Computed values

* W2V2Si3Ge (Pm): WC (remark: doubtful: it includes the strain energy of another functional's geometry) ΔH_f -0.15 eV/atom
* Nb5Pt (Cmmm): DFT (PBEsol) theoretical density 10.74 g/cm^3, average nearest-neighbor distance 2.772 Å, cell length a 4.579 Å, unit-cell parameter b 13.44 Å, unit cell dimension c 3.312 Å, average first-shell bond length around the Nb site 2.969 Å